Simulation summary

r2SCAN meta-GGA run on Cu₃Sn [#194], substitutional Pd impurity at the Cu site, 1 out of 18 finished: lattice parameter along the a axis = 5.529 Å, lattice constant c = 4.289 Å, avg. dopant–NN distance (12 neighbors) = 2.736 Å, volume change per atom = 1.029 %
r2SCAN meta-GGA run on TaCo2Al [Fm-3m], Pd substituting for Al, 1 in 8 finished: lattice parameter along the a axis = 5.918 Å, avg. dopant–NN distance (8 neighbors) = 2.648 Å, volume change per atom = -0.175 %
r2SCAN meta-GGA run on Ti₆PdAu [#200], substitutional In impurity at the Pd site, 1 out of 4 finished: lattice parameter along the a axis = 5.086 Å, avg. dopant–NN distance (12 neighbors) = 2.907 Å, volume change per atom = 1.368 %
r2SCAN meta-GGA run on Nb₃WAl₂C₂ [#156], substitutional Si impurity at the C site (next to 6 Nb), 1 out of 8 finished: lattice parameter along the a axis = 3.130 Å, lattice constant c = 13.77 Å, avg. dopant–NN distance (6 neighbors) = 2.346 Å, volume change per atom = 2.903 %
r2SCAN meta-GGA run on Tl2HSI [P4mm] finished: lattice parameter along the a axis = 5.951 Å, lattice constant c = 4.218 Å
GGA-PBEsol run on Ge4SSe3, sheet finished: lattice parameter along the a axis = 7.807 Å, cell length b = 8.103 Å, geometric thickness (center to center of the outermost atoms) = 2.639 Å
r2SCAN meta-GGA run on Ta₄Mo [#166] finished: lattice parameter along the a axis = 4.623 Å, lattice constant c = 14.22 Å, density = 15.52 g/cm3, mean nearest-neighbour distance = 2.781 Å, minimum distance between any two atoms = 2.756 Å
r2SCAN meta-GGA run on Mg₂PtAl [#194] finished: lattice parameter along the a axis = 4.349 Å, lattice constant c = 8.615 Å, density = 6.371 g/cm3, mean nearest-neighbour distance = 2.682 Å, minimum distance between any two atoms = 2.511 Å